Simulation summary

DFT-PBEsol run on beta-gallium nitride, (1 1 0) surface, film 4.8 angstroms in thickness finished: average nearest-neighbor distance = 1.872 angstrom, film thickness (nucleus to nucleus) = 3.274 angstrom, smallest interatomic separation = 1.842 angstrom
DFT-PBEsol run on wurtzite CdO (space group P63mc), (10-10) surface, 9.4 Å film finished: average nearest-neighbor distance = 2.122 angstrom, film thickness (nucleus to nucleus) = 7.404 angstrom, smallest interatomic separation = 2.077 angstrom
DFT (LDA) run on rhombohedral AgCrSeTe (space group R3m, #160), (11-20) surface, film 3.8 angstroms in thickness finished: average nearest-neighbor distance = 2.469 angstrom, film thickness (nucleus to nucleus) = 2.407 angstrom, smallest interatomic separation = 2.374 angstrom
DFT-PBEsol run on rhombohedral Ta2CAl (space group R-3m, #166), (11-20) surface, film 6.2 angstroms in thickness finished: average nearest-neighbor distance = 2.284 angstrom, film thickness (nucleus to nucleus) = 4.649 angstrom, smallest interatomic separation = 2.077 angstrom
DFT-PBE run on InCu3O2 (space group P2), (100) surface, 4.6 Å film finished: average nearest-neighbor distance = 1.931 angstrom, film thickness (nucleus to nucleus) = 3.003 angstrom, smallest interatomic separation = 1.839 angstrom
DFT-PBEsol run on trigonal BaGa4Sn (space group P3m1, #156), (11-20) surface, film 7.1 angstroms in thickness finished: average nearest-neighbor distance = 2.795 angstrom, film thickness (nucleus to nucleus) = 5.250 angstrom, smallest interatomic separation = 2.596 angstrom
DFT-PBEsol run on monoclinic zirconium titanate (space group P21/m, #11), (0 1 0) surface, film 7.2 angstroms in thickness finished: average nearest-neighbor distance = 1.895 angstrom, film thickness (nucleus to nucleus) = 5.901 angstrom, smallest interatomic separation = 1.761 angstrom
DFT-r2SCAN run on tetragonal lithium calcium silicate (space group I-42m, #121), (1 0 0) surface, film 7.6 angstroms in thickness finished: average nearest-neighbor distance = 1.785 angstrom, film thickness (nucleus to nucleus) = 6.910 angstrom, smallest interatomic separation = 1.619 angstrom